Calculated properties

AlCl3 on Al/Co-terminated CoAl(110) with 17.6 preadsorbed Co atoms per nm², supercell area of 0.91 nm²
functional: rev-vdW-DF2
remark: an adsorbed state may be short-lived; it may split as it lands
shortest Al–Co bond length between adsorbate and surface: 2.32 Å
shortest Cl–Co bond length between adsorbate and surface: 2.36 Å
longest intra-adsorbate Al-Cl bond length: 2.42 Å